r²SCAN predicts that NiAl (CsCl prototype), Σ3 (112)[1-10] symmetric tilt grain boundary, S on Ni site (area per solute atom of 0.80 nm²) (remark: not checked against measurements) has a ΔE_seg for the lowest-energy segregation site, bulk NiAl substitutional reference (negative = attractive) of -0.79 eV.